BaMoO3 (space group P4/mmm) / r2SCAN+U / spin polarisation of a current along its best direction 0.0 % / largest altermagnetic splitting 0.00 eV / mean altermagnetic splitting 0.000 eV / lead of the best altermagnetic order over the best other -96.8 meV per magnetic atom
kieserite-type CoSeO₄·H₂O / r2SCAN+U / spin polarisation of a current along its best direction 0.0 % / largest altermagnetic splitting 0.00 eV / mean altermagnetic splitting 0.000 eV / lead of the best altermagnetic order over the best other -4.1 meV per magnetic atom